Calculated properties

1. F-doped SnO₂ (P42/mnm, 2.08% of O sites substituted, 1.1×10²¹ cm⁻³), non-SOC calculation, ordered array of neutral impurities, host at its undoped r2SCAN lattice constants: LAK on r2SCAN geometries (remark: not checked against measurements) Fermi energy EF above the conduction-band minimum (CBM) 1.230 eV
2. Ce-doped tetragonal ZrO₂ (P42/nmc) with 12.5% of the cation sites substituted, coherent with the (001) plane of the polar phase at -2% biaxial strain, in its own most stable orientation, one SQS supercell (Zr₂₈Ce₄O₆₄): r2SCAN+rVV10 effective coordination number of Ce 7.6, mean Ce bond length 2.297 Å, effective coordination number of Zr 6.6, mean Zr bond length 2.153 Å, effective coordination number of O 3.4, mean O bond length 2.170 Å
3. ferroelectric Pca2_1 HfO₂(001) film sandwiched between N-terminated NbN(111) electrodes under short-circuit conditions, 8 cation monolayers, rocksalt NbN epitaxially strained to the ferroelectric, atomically sharp interfaces, monodomain, P referenced to the Fm-3m fluorite phase: TASK on r2SCAN+rVV10 geometries (remark: the same calculation in r2SCAN+rVV10 missed its lab check; an electrode reconstructed; includes any change in the interface's bonding) electron barrier change ΔΦn upon polarization switching (away from the electrode minus toward it) -1.16 eV
4. gaseous Co(SiH3)(CO)2: PW6B95-D3(BJ)//ωB97X-D3(BJ) (remark: a ground state's spin is unsure) energy of the singlet state with respect to the triplet state 24.6 kJ mol⁻¹
5. interstitial H in amorphous In-Ga-Zn oxide (In:Ga:Zn = 1:1:4), 156-atom sample no. 5: HISS (remark: a learned potential made the glass; the activation energy is too high, to judge by measurements) migration energy for long-range transport measured from the global-minimum site, charge state +1 1.63 eV
6. inward migration of atomic hydrogen at the (111) surface of palladium, 1.7 × 10¹⁴ H atoms/cm², from the preferred adsorption site to the preferred site up to 2.15 Å below the surface: rev-vdW-DF2 Ea (overall, without ZPE) 0.41 eV, zero-point energy correction to the barrier -0.01 eV, prefactor of the rate constant at 300 °C 9.2e+12 s⁻¹
7. PbTiO₃ perovskite, (001) film at +3% biaxial strain, space group Amm2, pseudocubic axes a ≤ b, single domain at 0 K and fixed strain: DFT-LDA (remark: the same calculation in r2SCAN+rVV10 missed its lab check; functionals give different space groups; the cell is polar, so this may be a frozen ferroelectric's response) relative permittivity normal to the film between −1 and +1 MV/cm 113, change in out-of-plane polarization from 0 to 1 MV/cm 9.89 μC/cm2, out-of-plane Wst at 1 MV/cm 4.91 J/cm³
8. periodic stack of TiO₂ and SnO₂ (100) layers sharing one rutile lattice, 3 and 1 cation planes in turn, stress-free, space group P2, the ideal rutile cell's axes, single domain at 0 K and fixed strain: r2SCAN+rVV10 with PBEsol's Born charges and ε∞ (remark: this method missed its lab check; functionals disagree on whether it's polar; the cell is polar, so this may be a frozen ferroelectric's response; undoped rutile TiO2 comes out much too soft) effective dielectric permittivity across the layers for a field swing of ±1 MV/cm 40.6, out-of-plane polarisation induced by a field of 1 MV/cm 3.51 μC/cm2, stored energy density ∫E dP from 0 to 1 MV/cm normal to the layers 1.75 J/cm³
9. clean MgO(100), reaction Mg(Me2amd)2* + 2 H* (on O) → Mg vacancy holding 2 H + Mg(Me2amd)2(g) (Me2amd = N,N'-dimethylacetamidinate) at a top Mg atom (originally bonded to 5 O), 1.41 nm² surface cell: r2SCAN+rVV10 (remark: not checked against measurements; a state may be metastable) energy to desorb the etch product 2.85 eV
10. interstitial H near the a-HfO₂/a-SiO₂ interface, d = 0.7 Å from interface 2 into a-SiO₂, bonding: 1 O (q = +1), 1 Hf (q = -1): TASK (remark: one site in one model; shallow levels aren't counted; its depth differs with its charge) stable charge state at the a-HfO₂ VBM 1 e, thermodynamically stable charge state for EF at the a-HfO₂ CBM -1 e
11. ordered Hf₀.₅Zr₀.₅O₂ (Pc), Si incorporated on the Hf sublattice (Si_Hf), polar orthorhombic phase, Hf and Zr in alternate (001) planes, charge +1, spin 1/2, about C1 symmetry, nucleus: Hf with 7 O at 2.04 to 2.22 Å, 2.04 Å from the atom with the most spin: PBEsol on HSE06 geometries (remark: the isotropic part lacks core polarization) A_iso(¹⁷⁷Hf) -21.6 MHz, ¹⁷⁷Hf dipolar HFC A_dip (A∥ = A_iso + 2A_dip) 0.33 MHz
12. yttrium-doped ZrO₂ in the polar Pca2_1 phase, Y on 6.25% of cation sites with compensating V_O on 1.56% of O sites, uniform switching through the tetragonal structure, (001) film, ε_biax = -3%, one quasirandom Zr₃₀Y₂O₆₃ cell: HSE06 on r2SCAN+rVV10 geometries calculated E_gap (at the transition state) 5.1 eV
13. clean TiN(100), reaction Mo(PhEt)2 → C16H19Mo* + H* (by C-H scission, on the surface's metal atoms; Mo(PhEt)2 = bis(ethylbenzene)molybdenum) at a full inhibitor layer of acetylacetone (enol) (bound by Hacac → C5H7O2* + ½ H2; 3.4 per nm²), less one molecule per cell,, supercell area 1.78 nm², p_gas = 10 Pa: transition-state theory on r2SCAN+rVV10 (remark: not checked against measurements; its electronic state is in doubt; with estimated vibrations) Arrhenius activation energy of the surface reaction starting from the adsorbed state at 250 °C 1.86 eV, log10 of the prefactor of the reaction from the adsorbed state in s⁻¹ at 250 °C 12.8, decadic logarithm of the rate coefficient in s⁻¹ for reaction out of the adsorbed state at 250 °C -5.1, log10 of the reactive sticking probability at 250 °C -17.5
14. gas-phase reaction Sc(vinyl)3 → ScH(vinyl)2 + C2H2: transition-state theory on ωB97M(2)//PBE0-D3(BJ) (remark: not checked against measurements; the saddle lies below the separated products) log10 of the HPL rate constant k∞ in s⁻¹ at 200 °C -4.2, log10 of the HPL rate constant k∞ in s⁻¹ at 300 °C -0.6, log10 of the HPL rate constant k∞ in s⁻¹ at 400 °C 1.5
15. one Ni atom on free-standing monolayer graphene with a pore from four removed atoms (one C and its three nearest neighbours) edged by 6 atoms each bearing one H: rev-vdW-DF2 on r2SCAN+rVV10 geometries (remark: the same calculation in r2SCAN+rVV10 missed its lab check) E_ads at the most favorable site, referenced to the isolated atom, positive for binding 2.68 eV, penetration transition-state energy vs. free atom -2.14 eV, energy at the global minimum site vs. adatom on the pristine sheet -1.17 eV, energy of the penetration transition state referenced to the adatom on the pristine sheet -0.63 eV
16. amorphous In-Ga-Zn oxide (In:Ga:Zn = 1:1:2), O atom (bonded to 2 Ga and 1 Zn at 1.84 to 1.95 Å), defect-free, quenched sample 5: r2SCAN with semicore states (remark: such values missed their lab check; a learned potential made the glass) nuclear quadrupole coupling constant C_Q of ¹⁷O 5.16 MHz
17. gas-phase reaction Ti(CF3)(OMe)3 → Ti(OMe)3 + CF3: a collision-limit estimate on ωB97M-V//PBE0-D3(BJ) (remark: not checked against measurements) log10 of an upper bound on the high-pressure rate constant in s⁻¹ at 200 °C -6.7, log10 of an upper bound on the high-pressure rate constant in s⁻¹ at 300 °C -1.8, log10 of an upper bound on the high-pressure rate constant in s⁻¹ at 400 °C 1.6
18. a-InGaO (In:Ga = 3:1), O atom (bonded to 1 In and 2 Ga; 2.83 Å from the defect) at an O vacancy holding one H (charge +1; as H on metal; the missing O was bonded to 2 In and 2 Ga; nearest metals Ga at 2.0 Å, In at 2.1 Å, Ga at 2.3 Å, In at 2.7 Å and Ga at 3.3 Å): r²SCAN (remark: not checked against measurements; a learned potential made the glass; without the cell's charged background, about 0.2 eV higher per unit of positive charge; with the core hole its sign may differ) O 1s binding energy shift without final-state effects, relative to the O average in the defect-free film 0.29 eV, initial-state O 1s core-level binding energy shift relative to the same atom in the defect-free structure 0.11 eV
19. a-InGaO (In:Ga = 1:5), Ga atom (neighbours O at 1.84, 1.87, 1.89, 1.94 and 2.10 Å; nearest metal Ga at 2.84 Å), defect-free quenched configuration #1: LAK ΔSCF on r2SCAN geometries (remark: not checked against measurements; a learned potential made the glass) Ga 2p XPS binding energy shift vs. the mean over Ga atoms in the defect-free film -0.52 eV
20. MoP (P-6m2), free-standing 0.59 nm diameter [0001] nanowire, 6 atoms per repeat, as Mo3P3, 300 K, current along the wire: PBEsol on rescaled r2SCAN geometries (remark: not checked against measurements; very sensitive to the Fermi level) Sharvin conductance 1.06 G₀, area-normalized ballistic conductance 0.305 ×10¹⁵ S/m², per-area ballistic conductance ratio (G/A)/(G/A)_bulk 0.402, σ/σ_bulk in the constant relaxation time approximation with τ = τ_bulk 0.495
21. the aqueous cleavage of the Si-O bond of Si(OSiH3)2(CH3)-OSiH3 (a cluster model of a low-k organosilicate) by water (helped by H2PO4⁻), 3 further explicit waters, etchant at 1 mol/L, associative path: PBE0-D3(BJ)/SMD//B3LYP-D4 (remark: this method missed its lab check) G_rel of the reactant complex (RC) at 25 °C, with the infinitely separated reactants set to zero 23.8 kJ mol⁻¹, Gibbs free energy of the first transition state (Si-O bond formation) relative to the separated reactants at 25 °C 84.5 kJ mol⁻¹, G_rel of the 1st intermediate (adduct, T = 25 °C, referenced to separated reactants) 76.5 kJ mol⁻¹, second-intermediate free energy referenced to the free reactants (adduct, 25 °C) 81.1 kJ mol⁻¹, Gibbs energy ΔG at 25 °C of transition state 3 (silicon–oxygen bond cleavage accompanied by hydrogen transfer) referenced to infinitely separated reactants 82.3 kJ mol⁻¹, relative Gibbs energy of the post-reaction complex (25 °C, separated reactants as zero) 24.3 kJ mol⁻¹
22. amorphous In-Ga-Zn oxide (In:Ga:Zn = 2:1:2), O atom (bonded to 1 In, 1 Ga and 2 Zn at 1.93 to 2.11 Å), defect-free, quenched sample 3: r²SCAN (remark: such values missed their lab check; a learned potential made the glass) nuclear quadrupole coupling constant C_Q of ¹⁷O 2.18 MHz, asymmetry parameter η of the electric field gradient tensor 0.36
23. monoclinic zirconium oxide, vacancy–H complex (V_O–Hᵢ), charge -2, spin 1/2, on the O site with 4 Zr at a mean 2.21 Å, about C1 symmetry, nucleus: Zr with 1 H at 1.98 Å and 6 O at 2.12 to 2.31 Å, 3.28 Å from the atom with the most spin: DD-PBE0 on HSE06 geometries Voronoi spin population of the atom 0.141 electrons
24. the gas-phase dissociation SiCl3(Me-amd)⁻ → SiCl3 + Me-amd⁻, Me-amd: N,N'-dimethylacetamidinato: ωB97M-V//ωB97X-D3(BJ) (remark: not checked against measurements) reaction energy for dissociation at 0 K 3.03 eV